DFT results

Crystal	Space group	Case	Method	Result	observed
ordered Ge0.25Si0.75	P2/m	+0.8% (001) biaxial strain	GFN1-xTB (tight binding)	lowest Γ-point phonon frequency excluding acoustic modes (imaginary reported as negative) 69.09 cm^-1	-
half-Heusler ScAuSn	F-43m	-	r2SCAN	lowest Γ-point phonon frequency excluding acoustic modes (imaginary reported as negative) 150.4 cm^-1	-
NbSiC2	R3m	-	PET-MAD-S 1.6 (machine-learned potential)	lowest Γ-point phonon frequency excluding acoustic modes (imaginary reported as negative) 173.3 cm^-1	-
MgZnTi2O6	Cm	-	MACE-MPA-0 (machine-learned potential)	lowest Γ-point phonon frequency excluding acoustic modes (imaginary reported as negative) 102.7 cm^-1	-
Ru2IrCuAl2	P4/mmm	-	SevenNet-0 (machine-learned potential)	lowest Γ-point phonon frequency excluding acoustic modes (imaginary reported as negative) 69.56 cm^-1	-
InS	-	sheet	PET-OMAD-S (machine-learned potential)	lowest Γ-point phonon frequency excluding acoustic modes (imaginary reported as negative) 32.90 cm^-1	-
CdCu3S4	P3m1	-	SevenNet-0 (machine-learned potential)	lowest Γ-point phonon frequency excluding acoustic modes (imaginary reported as negative) 18.36 cm^-1	-
RuCoNiSi6	Imm2	-	PET-OMat-S (machine-learned potential)	lowest Γ-point phonon frequency excluding acoustic modes (imaginary reported as negative) 117.1 cm^-1	-
gamma-copper(I) bromide	-	-1% (111) biaxial strain	PET-MAD-S 1.6 (machine-learned potential)	lowest Γ-point phonon frequency excluding acoustic modes (imaginary reported as negative) 139.5 cm^-1	-
B20 cobalt monosilicide	-	-	PBEsol	lowest Γ-point phonon frequency excluding acoustic modes (imaginary reported as negative) 203.3 cm^-1	-
K4CdAs2	R-3m	-	PET-MAD-S 1.6+D3(BJ) (machine-learned potential)	lowest Γ-point phonon frequency excluding acoustic modes (imaginary reported as negative) 35.53 cm^-1	-
hafnium silicate	F-43m	uniaxially strained by -3.6% along [111]	PBEsol	lowest Γ-point phonon frequency excluding acoustic modes (imaginary reported as negative) -46.11 cm^-1; mean electronic dielectric constant ε∞ 2.246	unstrained HfSiO4 (phase not stated): electronic permittivity 3.8
alpha-magnesium	-	-	r2SCAN	lowest Γ-point phonon frequency excluding acoustic modes (imaginary reported as negative) 137.6 cm^-1	-
LaSc2Ga3N6	P3m1	-	PET-MAD-S 1.6 (machine-learned potential)	lowest Γ-point phonon frequency excluding acoustic modes (imaginary reported as negative) -138.2 cm^-1	-
Ni2AuSn	Fm-3m	-	PBE	lowest Γ-point phonon frequency excluding acoustic modes (imaginary reported as negative) 125.2 cm^-1	-
Sr2ZrNbO6	P4/mmm	-	SevenNet-0 (machine-learned potential)	lowest Γ-point phonon frequency excluding acoustic modes (imaginary reported as negative) -38.63 cm^-1	-